Simulation summary

fluorinated (001) surface of monoclinic HfO2 with a bridging F coverage of 7.6 nm⁻², B atom (in B2H6; bonded to 3 H, and to O of the surface) of reacted B2H6 (rearranged), coverage 0.95 per nm² by r2SCAN+rVV10 (remark: one of several forms of this termination; the surface is metastable, as it has a lower form; other products may be lower) → shortest bond length B-H 1.20 Å, longest bond length B-H 1.36 Å, bond length B-O (to the surface) 1.48 Å, height above the adsorbate-free surface's top heavy atom 1.3 Å